Simulation summary

[HISS] RbIBr (Cm) (remark: doubtful): hole mass (harmonic mean over directions) = 0.303 m_e
[rVV10] CH7N7O4 (Pc), +1.2% biaxial strain in the (001) plane (remark: doubtful): hole mass (harmonic mean over directions) = 4.878 m_e
[r2SCAN+rVV10] SbScO3 (R3m) (remark: doubtful): hole mass (harmonic mean over directions) = 1.724 m_e
[PBEsol] NaAgS (Cmme): hole mass (harmonic mean over directions) = 0.811 m_e